At the r2SCAN+rVV10 level, Au [P4132] shows a net magnetic moment of 0.0 μB/atom.

At the r2SCAN+U level, Cu2Fe2Mo3O12 [Pbcn] shows a bulk modulus of 66 GPa.

At the HSE06 hybrid DFT level, Ca6Zr7Tc(BO3)14 [R-3] shows a calculated band gap of 3.6 eV.

At the r2SCAN meta-GGA level, Ba35GdInGe15O4 [Pm] shows a density of 5.10 g/cm³, an energy above competing phases of 54 meV/atom, a cohesive energy of 3.54 eV/atom and a states at Fermi level of 0.00 per eV per atom.

According to r2SCAN+rVV10, ordered HgSe0.25S0.75 [Pmn21] has a bulk modulus of 56 GPa.

According to r2SCAN+rVV10, Ba2TaAs3 [Cmcm] has a volume of 28 Å³/atom.

At the r2SCAN meta-GGA level, CuSi4P3 [Cm] shows an electronic permittivity by r2SCAN of 13.60.

At the r2SCAN meta-GGA level, Mn2Ir3Ga2 [Immm] shows a density of 13.98 g/cm³, an energy above competing phases of 52 meV/atom, a cohesive energy of 5.21 eV/atom and a states at Fermi level of 0.64 per eV per atom.